1. amorphous SiO2 with a surface F density of 4.1 nm⁻², reaction Mo(CO)6 → Mo(CO)5* + CO, 1.45 nm² cell, gas at 10 Pa: transition-state theory on rev-vdW-DF2//r2SCAN+rVV10 (remark: this method missed its lab check on sticking probabilities; one patch of a glass that a learned potential made; the saddle may be that of another motion; the slab has a lower form) activation energy for reaction out of the adsorbed state from the Arrhenius equation at 250 °C 1.59 eV, log10 of the surface reaction rate constant relative to the adsorbed state, k in s⁻¹, T = 250 °C -0.9, log10 of the rate constant of the reverse reaction in s⁻¹ at 250 °C 10.9, log10 of the probability of reaction per gas-surface collision at 250 °C -14.3
2. InGaZnO4 in the amorphous state, O atom (bonded to 1 In and 2 Ga; 3.03 Å from the defect) at an O vacancy holding one H (charge +1; as H on metal; the missing O was bonded to 3 In and 1 Ga; nearest metals In at 1.9 Å, In at 2.1 Å, Ga at 2.4 Å, In at 2.4 Å and Ga at 3.3 Å): DFT-r2SCAN (remark: not checked against measurements; a learned potential made the glass; includes a lasting rearrangement of the glass; without the cell's charged background, about 0.2 eV higher per unit of positive charge; with the core hole its sign may differ) initial-state ΔBE(O 1s) vs. the O mean in the defect-free film 0.20 eV, initial-state ΔBE(O 1s) vs. the same atom without the defect 0.51 eV
3. a free-standing (-111) film of 6 cation layers cut from monoclinic (P21/c) HfO2, bare, doped with 1 N for O and 1 F for O per 44 Å² cell, dopants in the second cation layer: LDA on r2SCAN+rVV10 geometries (remark: the same calculation in r2SCAN+rVV10 missed its lab check) segregation energy E_seg relative to the slab center (negative = favorable) -0.131 eV per N
4. step with initial state cyclo[C(CH2CH3)(O)CCCCH]* and final state CH3CH2C(C)(O)CHCC* on Ru (10-15): harmonic transition-state theory on RPBE//rev-vdW-DF2 (remark: the barrier may be too low, as DFT didn't follow the whole path) log10 of the rate constant of the forward reaction in s⁻¹ at 200 °C 10.4, log10 of the rate constant of the forward reaction in s⁻¹ at 300 °C 10.9, log10 of the rate constant of the forward reaction in s⁻¹ at 400 °C 11.3, log10(k_rev/s⁻¹) at 300 °C 1.7